First-principles data

crystal, system, method, remark, shortest distance from the molecule's Cl to an inhibitor's H [Å], net Bader charge of the adsorbed molecule [e]
clean tungsten (110) surface, "MoCl5 adsorbed on a full inhibitor layer of octylphosphonic acid (bound by OctPO3H2 → PC8H18O3* + ½ H2; 5.4 per nm²), less one molecule per cell,, supercell area of 1.48 nm²", r2SCAN+rVV10, "the adsorbed precursor is ionized, so this holds only at about one per cell; the reference layer relaxed to a lower form", 2.78, -0.54